{"formula": "LiHgPuO5", "sg": "C2/c", "xc": "DFT (r2SCAN)", "hole mass (along b) [m_e]": 1.8, "hole mass (at 13° from the normal to the bc plane) [m_e]": 5.5, "hole mass (at 13° from c) [m_e]": 8.0}
{"formula": "Na2NiSi4O10", "sg": "P-1", "xc": "r2SCAN+U", "hole mass (at 10° from [111]) [m_e]": 16, "hole mass (at 20° from a) [m_e]": 25}
{"formula": "C₁₅H₁₈O₄S", "sg": "P1̄, No. 2", "xc": "r2SCAN+rVV10", "hole mass (at 18° from [011]) [m_e]": 14, "hole mass (at 22° from [110]) [m_e]": 15}
{"formula": "Mn₄MgSi₈O₂₂", "sg": "P1, No. 1", "xc": "r2SCAN+U", "hole mass (along c) [m_e]": 1.6, "hole mass (at 18° from [110]) [m_e]": 13}
{"formula": "C14H13N5O5S", "sg": "P-1", "xc": "r2SCAN+rVV10", "hole mass (at 3° from b) [m_e]": 4.5, "hole mass (at 14° from the normal to the bc plane) [m_e]": 50}
{"formula": "silver mercury indium bromide (AgHg₂InBr₄)", "sg": "P1, No. 1", "xc": "r2SCAN+rVV10", "hole mass (at 4° from a) [m_e]": 0.30, "hole mass (at 9° from [111]) [m_e]": 0.53, "hole mass (at 8° from [01−1]) [m_e]": 6.0}
{"formula": "VLi₂TeO₆", "sg": "Pnn2, No. 34", "xc": "DFT (r2SCAN)", "hole mass (along b) [m_e]": 21, "hole mass (along c) [m_e]": 29}
{"formula": "C₂₆H₆F₁₀N₂", "sg": "P1̄, No. 2", "xc": "r2SCAN+rVV10", "hole mass (at 18° from [111]) [m_e]": 3.5, "hole mass (at 10° from [01−1]) [m_e]": 5.2, "hole mass (at 16° from the normal to the bc plane) [m_e]": 12}